Computed values

* wurtzite AlN with Be on 16.7% of the cation sites and Hf on 16.7% of the cation sites, stress-free, one quasi-random Al32Be8Hf8N48 cell, single domain: DFT (PBEsol) (remark: not checked against measurements) piezoelectric stress constant e33 2.58 C m⁻², piezoelectric stress constant e31 -0.58 C m⁻², piezoelectric stress constant e15 -0.19 C m⁻², piezoelectric stress constant e31,f of a clamped thin film -1.93 C m⁻²
* LuPtIn (space group P-62m), r2SCAN lattice parameters and atomic positions: LAK + Boltzmann transport with a constant mean free path (remark: the same calculation in r2SCAN missed its lab check; so anisotropic that a polycrystal's value can lie far from the mean) ordinary Hall coefficient for B ∥ a and ωcτ ≪ 1 at 295 K (RH < 0 for electrons) 1.52 ×10⁻¹⁰ m³/C, RH (ordinary, B → 0, B ∥ c, T = 295 K, negative if electron-like) 6.05 ×10⁻¹⁰ m³/C, directionally averaged low-field Hall coefficient R0 at T = 295 K 3.03 ×10⁻¹⁰ m³/C
* the gas-phase ion-pair formation e⁻ + Ru(CO)3(PH3) → Ru(CO)3⁻ + PH3⁺ + e⁻: PBE0-D3(BJ)//ωB97X-D3(BJ) (remark: not checked against measurements) thermodynamic threshold (T = 0 K) 9.53 eV
* Zn_6 cluster on the clean AlN(10-10) surface, non-reacted adsorption configuration: r2SCAN+rVV10 (remark: this method missed its lab check; a larger cell may hold a lower, longer shape) energy of the heaped or upright form less the flat-lying form -0.02 eV
* β-trisilicon tetranitride (space group P63/m), Pd dopant on a Si site, total magnetic moment 1 μB for q = +1 and 2 μB for q = 0: DD-r2SCAN (remark: the spin is unsure) offset ΔQ of the potential energy curve minima for charge states +1 and 0 1.58 amu^½ Å, ΔR_max between charge states +1 and 0 0.16 Å
* α-quartz silicon dioxide, C dopant on an O site, charge -1, spin 1/2, about C1 symmetry, nucleus: O with 2 Si at 1.61 to 1.66 Å, 2.77 Å from the atom with the most spin: PBEsol on HSE06 geometries ¹⁷O isotropic hyperfine coupling constant -2.36 MHz, A_dip(¹⁷O) (A∥ = A_iso + 2A_dip) -3.19 MHz, nuclear quadrupole coupling constant of ¹⁷O -4.52 MHz, ∫(ρ↑ − ρ↓) dV over the atom's Voronoi cell 0.018 electrons
* a C dangling bond (backed by three Si) with added F near the interface of SiO2 on the polar faces of 4H-SiC (model 3), 0.9 Å into the 4H-SiC from interface 2, the C face, (000-1), of 4H-SiC against SiO2: HISS (remark: one site in one model; shallow levels aren't counted; a lower structure may be missing; a nearby site is lower; a lower state of another sort isn't counted; includes a wider rearrangement of the stack) stable charge state at the VBM of 4H-SiC 0.00 e, lowest-formation-energy charge state at the 4H-SiC conduction band minimum -2 e
* the gas-phase ligand exchange SiF4 + Al(CH3)2Cl → SiClF3 + Al(CH3)2F: transition-state theory with Eckart tunneling on PBE0-D3(BJ)//ωB97X-D3(BJ) (remark: not checked against measurements) log10 of the high-pressure-limit rate constant (cm³ molecule⁻¹ s⁻¹) at 100 °C -17.9, log10 of the high-pressure-limit rate constant (cm³ molecule⁻¹ s⁻¹) at 200 °C -17.3, log10 of the high-pressure-limit rate constant (cm³ molecule⁻¹ s⁻¹) at 300 °C -16.8, log10 of the high-pressure-limit rate constant (cm³ molecule⁻¹ s⁻¹) at 400 °C -16.4
* 4H-SiC:As (P63mc, [As] = 1.3×10²¹ cm⁻³, 2.78% of C sites), neutral dopants periodically arranged on hexagonal sites (4 Si neighbors, symmetry 3m), undoped lattice constants from r2SCAN, SOC omitted: HSE06 on r2SCAN geometries (remark: this method missed its lab check; another form is close in energy, and other methods may prefer it) free-carrier optical mass for light polarised along c (rigid-band host, equal electron concentration) 0.695 m0, rigid-band optical mass m*_opt perpendicular to c of the undoped crystal at matched electron density 0.365 m0
* gallium zinc oxide (amorphous, 1 Ga per 2 Zn), O atom (bonded to 1 Ga and 2 Zn; 3.78 Å from the defect) at an O vacancy (charge +2; the missing O was bonded to 1 Ga and 3 Zn; nearest metals Ga at 2.1 Å, Zn at 2.2 Å, Zn at 2.4 Å, Zn at 3.1 Å and Zn at 3.1 Å): LAK on r2SCAN geometries (remark: such values missed their lab check; a learned potential made the glass; the sign means little, as η is near 1) ¹⁷O quadrupole coupling C_Q (eQV_zz/h) -4.41 MHz
* gaseous La(OMe)⁺, doublet, cation of: methoxolanthanum: ωB97X-D3(BJ) La–O distance 2.058 Å
* the reaction HCOOH* + Cl* → HCOO* + HCl* on Ru(0001): RPBE//rev-vdW-DF2 Ea relative to separately adsorbed reactants 1.08 eV